First-principles data

Crystal & Symmetry & Case & experiment & Theory & Remark & Electron affinity [eV] \\
\hline
FrMnBr3 (10-10) & P6_3/mmc & 6.6 Å thin film & - & GGA-PBEsol & not the ground state & 3.34 \\
BaAsF & C2/m & (010) surface, 6.7 Å film & - & vdW-DF3-opt1 & - & 2.40 \\
YbCuBi (10-10) & P6_3mc & 4.0 Å thin film & - & HSE06 & - & 3.25 \\
Li2BaCaP2 (11-20) & P-3m1 & 4.4 Å thin film & - & LDA & - & 1.78 \\
Rb2NbO3F & I4mm & (100) surface, 6.0 Å film & - & HSE06 & - & 2.31 \\
PbSnS2 & - & (10-10) thin film, ~8 Å thick ({211} of the parent cubic lattice), outermost Pb replaced by Hg & - & N12-SX & - & 4.01 \\
CuAsSe2 & - & (100) thin film, ~8 Å thick, indexed on the ordered crystal's axes & - & HSE06 & - & 4.45 \\
Ti3AsSe3 & P63/m & (0001) surface, 7.0 Å film & - & GGA-PBEsol & - & 4.45 \\
PdPbF6 (11-20) & R-3m & 11.0 Å thin film & - & HSE06 & - & 6.64 \\
InNiO3 (11-20) & R3c & 10.4 Å thin film & - & HISS & - & 6.54 \\
barium tungsten oxide (001) & P2_1/m & 21.8 Å thin film & - & GGA-PBEsol & - & 4.04 \\
AsP & - & ultrathin sheet & - & r²SCAN & doubtful & 4.19 \\
MgZn4S3Te2 (11-20) & R3m & 4.0 Å thin film & - & HSE03 & - & 2.85 \\
ScSH & P-6m2 & (11-20) surface, 6.9 Å film & - & HSE03 & - & 3.52 \\
Ca4BiTe2Br (100) & I4/mmm & 6.3 Å thin film & - & r²SCAN & - & 2.58 \\
CaSb2F12 & - & neutral missing fluorine atom (site 1 of 6) in a sheet, simulation box of 30 atoms & - & HSE06 & doubtful & 6.62 \\
NiTa2F12 & P-1 & ultrathin sheet, thickness of 2 layers & - & r²SCAN & - & 4.96 \\
Cs2KIrH6 (110) & Fm-3m & 12.4 Å thin film & - & r²SCAN & - & 1.12 \\
AgGaOS (001) & P2_1/c & 11.6 Å thin film & - & HLE16 & - & 5.24 \\
cadmium diiodide & - & neutral missing cadmium atom in a sheet, simulation box of 36 atoms & - & HSE12 & doubtful: the run may have ended in a false, metastable or unconverged electronic or spin state & 5.97 \\
SrMnZrN3 & - & (110) thin film, roughly 9 angstroms thick, using the ordered phase's crystallographic axes, outermost strontium atoms replaced by barium & - & HSE06 & doubtful & 1.91 \\
tungsten dinitride (10-11) & P6_422 & 11.9 Å thin film & - & HISS+SOC & - & 4.61 \\
BaFeTeO6 (11-20) & P312 & 7.6 Å thin film & - & HISS & doubtful & 6.92 \\
K3LaF6 (010) & C2/m & 10.0 Å thin film & - & r²SCAN & - & 1.55 \\
ordered PbS0.5Te0.5 (001) & C2/m & 7.2 Å thin film & - & HISS & - & 3.86 \\
Pb3SSe2 (010) & P2_1/m & 8.5 Å thin film & - & GGA-PBEsol & - & 3.59 \\
Cd2OSe (110) & Cmc2_1 & 3.6 Å thin film & - & LDA & - & 3.98 \\
ordered CsCl0.75Br0.25 (100) & I4/mmm & 7.0 Å thin film & - & PBEsol+D3 & - & 1.16 \\
Cs2IrFCl5 (100) & I4mm & 10.7 Å thin film & - & HSE06 & - & 5.89 \\
tetragonal potassium tetrahydridoborate (100) & - & 7.0 Å thin film & - & LAK & - & 0.92 \\
AgInSe2 & Pna21 & (100) surface, 14.6 Å film & - & rMS-RPBEl & - & 4.58 \\
stishovite (silicon(IV) oxide) & P4_2/mnm & (100) facet, 4.2 Å thin film & SiO2 (phase not stated): electron affinity 0.9 eV & GGA-PBEsol & - & 4.17 \\